Simulation summary

vanadium nitride (space group P$\bar{6}$m2, hexagonal), ruthenium diffusing by the vacancy mechanism, on N's site, paired with a vacancy of N; DFT (r2SCAN); Bader charge of Ru (in the lowest state): -0.48 e; magnetic moment of Ru (in the lowest state): 0.0 μB; relaxation volume (in the lowest state): 11.4 Å³; shortest Ru-V distance (in the lowest state): 2.22 Å; shortest Ru-N distance (in the lowest state): 2.27 Å